Simulation summary

compound, case, functional, length of the new Mg-O bond in the product [Å]
"Si(100)-(2×1), with one OH and one H on each dimer, and every OH on the same side of the row", "reaction O-H* + MgCp2 → O-Mg(C5H5)* + CpH (first ligand exchange), 1.18 nm² cell", r2SCAN+rVV10, 1.88
low-cristobalite SiO2(101) with 4.9 single silanol groups per square nanometre, "reaction O-Mg(C5H5)* + H2O → O-Mg(OH)* + CpH (co-reactant's ligand exchange; following O-H* + MgCp2 → O-Mg(C5H5)* + CpH; the grafted Mg is bonded to one O and one OH of the surface), 1.63 nm² cell", r2SCAN+rVV10, 1.84